Simulation summary

According to PBE0-1/3, a neutral vacancy on the C sublattice (VC) (site 3 of 3) in GaSi3C3N (space group No. 6) (supercell size: 32 atoms) (remark: doubtful) has a computed widest gap near the Fermi level of 2.679 eV.
According to SOGGA11, Al2SnI6 (space group No. 146) (remark: doubtful: it includes the strain energy of another functional's geometry) has an energy of formation of -0.51 eV/atom.
At the HSEsol level, the (11-20) surface of TlCdSbCl6 (space group P312) (10.2 Å film) shows an electron affinity of 3.44 eV.
According to AM05, I on the Se site (ISe) in MgAgSe2O6 (space group No. 12) (1 out of 6) has a density of states within about 0.4 eV of the Fermi level of 0.220 states/eV per atom.
At the r2SCAN meta-GGA level, Zr2TaFe (space group No. 99) shows a lattice constant a of 3.140 Å, a lattice constant c of 7.556 Å, a density of 9.346 g/cm³, a mean distance to the nearest neighbour of 2.772 Å and a shortest distance between two atoms of 2.606 Å.
At the DFT (PBEsol) level, C on the S site (CS) in TiS (space group No. 187) (1 out of 27) shows a density of states within about 0.4 eV of the Fermi level of 0.449 states/eV per atom.
At the r2SCAN meta-GGA level, CaPd4Zn2 (space group I4/mmm) shows a density of states within about 0.4 eV of the Fermi level of 0.367 states/eV per atom.
At the DFT (PBEsol) level, the (001) CoVO4 surface (space group No. 12) (11.8 Å thick) shows a surface energy of 0.89 J/m2.